Simulation summary

Formula & Symmetry & System & Method & Remark & Classical capture barrier from the configuration-coordinate curves (electron capture at charge +2) [eV] & Marcus capture barrier (electron capture at charge +2) [eV] \\
\hline
monoclinic HfO2 & P21/c & pair made of a C-on-O substitution and a La-on-Hf substitution, O site in a shell of 3 Hf, mean radius 2.08 Å, charge states +2 and +1 with net moments of 1 μB and 2 μB respectively, the +2 state being metastable & HISS & it has rearranged away from the named sites; one charge is never the lowest (negative U); such barriers missed their lab check, and real ones can be far lower & 0.78 & 0.81 \\